First-principles data

beta-RbCO₂, substitutional sulfur on the oxygen site (site 1 of 2), 1/16 substitution
functional: HSE06
theoretical maximum bandgap in the neighbourhood of the Fermi energy: 3.768 eV
theoretical energy gap between occupied and unoccupied states: 3.768 eV

SrPd₄Si₂ [P4₂/mnm]
functional: PET-OMAD-S (machine-learned potential)
GH: 49.58 GPa
E_Hill: 132.6 GPa
elastic stiffness c11: 178.4 GPa
elastic stiffness c12: 102.8 GPa
elastic stiffness c13: 119.9 GPa
elastic stiffness c33: 179.6 GPa

K₄AgCl₅ [I4], (100) surface, thickness t = 19.1 Å
functional: PBEsol+D3
EA: 1.86 eV

Tl₂ReCl₂Br₄ [C2/m], (110) surface, thickness t = 17.2 Å
functional: r2SCAN
remark: not the ground state
EA: 4.69 eV

HgI₂Cl [P1], substitutional tellurium on the iodine site (site 3 of 4), 1/16 substitution
functional: HSE06+D3(BJ)
remark: doubtful: it includes the strain energy of another functional's geometry
substitution energy: 1.58 eV

Co₃Ni [P6₃/mmc], (10-10) surface, thickness t = 8.5 Å
functional: PBEsol
electron work function: 4.94 eV

Ga₂AlB₅N₈ [Pm], neutral missing nitrogen atom (site 5 of 8), supercell size: 32 atoms
functional: r²SCAN+D3(BJ)-ATM
remark: doubtful
net μ_spin per cell: 0.125 μB
max. atomic spin moment ms: 0.037 μB

Cu4SnSiSe2Te4 [Cm]
functional: SCAN
remark: doubtful: it includes the strain energy of another functional's geometry
formation energy from the elements: -0.14 eV atom⁻¹

BaIr₂Sn₂ [P4/nmm], (100) surface, thickness t = 4.5 Å
functional: optB88-vdW
theoretical band gap: 0.00 eV

Cu₂Ru₃O₈ [C2/m], (100) surface, thickness t = 9.4 Å
functional: r²SCAN+rVV10
electronic density of states near the Fermi level (within about 0.2 eV): 0.349 states/eV per atom
spin polarization near the Fermi level: -66.58 %
max. atomic spin moment ms: 1.176 μB

Cd₄SnGeO₈ [C2/m]
functional: BEEF-vdW
theoretical maximum bandgap in the neighbourhood of the Fermi energy: 0.458 eV
theoretical energy gap between occupied and unoccupied states: 0.458 eV

CsRbK₂Pt₂Te₄ [C2]
functional: PBEsol
remark: doubtful
directional harmonic mean hole mass ⟨1/mh*⟩⁻¹: 0.899 m₀

Hf2Se3Te [P2/m], neutral Li interstitial, 24-atom cell, from the pure elements
functional: MACE-MPA-0+D3(BJ) (machine-learned potential)
formation enthalpy: -1.62 eV

Ti₃PN [Cmcm]
functional: PBEsol
elastic Debye temperature θD: 712.8 K

Sc₃Cu₃SiGe₂ [P31m], substitutional platinum on the copper site, 1/9 substitution
functional: mBEEF
remark: doubtful: it includes the strain energy of another functional's geometry
substitution energy: -1.51 eV

Nb₂AuC [R-3m], neutral niobium self-interstitial, supercell size: 28 atoms
functional: HSE06
electronic density of states near the Fermi level (within about 0.4 eV): 0.394 states/eV per atom

MgZnS2 [P3m1], Cu substituting for Mg, 1 in 9
functional: PBEsol
net μ_spin per cell: 0.999 μB
max. atomic spin moment ms: 0.337 μB

SbBrCl3 [P1], neutral Cl vacancy (site 4 of 6), 30-atom cell
functional: HSE06+D3(BJ)
theoretical maximum bandgap in the neighbourhood of the Fermi energy: 1.170 eV
theoretical energy gap between occupied and unoccupied states: 1.092 eV
net μ_spin per cell: 1 μB
max. atomic spin moment ms: 0.302 μB

InAlSb2 [Pm]
functional: TASK
theoretical maximum bandgap in the neighbourhood of the Fermi energy: 1.443 eV
theoretical energy gap between occupied and unoccupied states: 1.443 eV

Ga₄Al₃P₃As₄ [Cm], substitutional mercury on the aluminum site (next to 2 As and 2 P), 1/6 substitution
functional: LDA
remark: doubtful
net μ_spin per cell: 0.164 μB
max. atomic spin moment ms: 0.012 μB

Y₆In₂CO [Fm-3m], substitutional nitrogen on the oxygen site, 1/4 substitution
functional: PBEsol
substitution energy: 2.38 eV

Sn₂GeN₄ [Imma]
functional: PET-MAD-S 1.6 (machine-learned potential)
polycrystalline longitudinal sound velocity: 6.912 km s⁻¹
isotropic aggregate VS: 3.949 km s⁻¹
elastic Debye temperature θD: 569.2 K

Rb3BAs2 [C2/c]
functional: HISS
theoretical direct band gap: 2.570 eV

Ba2LuWO6 [Fm-3m]
functional: PBEsol
compression modulus: 160 GPa

ZnMoF6, Nb substituting for Mo in a sheet, 1 in 4
functional: HISS
ionization potential (IP): 6.30 eV

B2 CoAl [Pm-3m]
functional: MS-PBEl
electronic density of states near the Fermi level (within about 0.4 eV): 0.440 states/eV per atom

Pt2B [P63/mmc], Li substituting for Pt, 1 in 16
functional: PBEsol
substitution energy: -0.70 eV

V5RuGa2 [P-4m2]
functional: LDA
electronic density of states near the Fermi level (within about 0.4 eV): 1.067 states/eV per atom

tetrataenite (NiFe), substitutional tin on the nickel site, doped with 25% tin
functional: LDA
remark: doubtful: the run may have ended in a false, metastable or unconverged electronic or spin state
electronic density of states near the Fermi level (within about 0.4 eV): 2.202 states/eV per atom
net μ_spin per cell: 0.000 μB
max. atomic spin moment ms: 0.000 μB

Rb₄KI₅ [I4/mmm], (001) surface, thickness t = 18.1 Å
functional: PBEsol
ionization potential (IP): 5.64 eV

GaB₄P₅ [R3m], substitutional aluminum on the gallium site, 1/4 substitution
functional: HSE06
substitution energy: -0.39 eV

Mn₃Pt₁₂Ga [P4/mmm], substitutional iridium on the platinum site (site 3 of 5), doped with 8.33% iridium
functional: HSE03
electronic density of states near the Fermi level (within about 0.4 eV): 0.518 states/eV per atom
spin polarization near the Fermi level: 9.50 %
net μ_spin per cell: 14.23 μB
max. atomic spin moment ms: 4.347 μB